Zn incorporated on the Ga sublattice (site 1 of 3) in monoclinic Ga$_{3}$Al$_{3}$AsSb$_{5}$ [Pm, no. 6] (1 in every 6 substituted) was studied in HSE06, where its calculated widest gap near the Fermi level equals 0.758 eV and its calculated gap between filled and empty levels equals 0.000 eV.
Within HSE06, a neutral Tl vacancy (6-fold site) in triclinic CaTl$_{2}$HgF$_{6}$ [P1, no. 1] (supercell size: 30 atoms) is found to have a calculated widest gap near the Fermi level of 2.196 eV, a calculated gap between filled and empty levels of 1.353 eV, a net spin moment of the cell of 1 μB and a largest spin moment on one atom of 0.382 μB.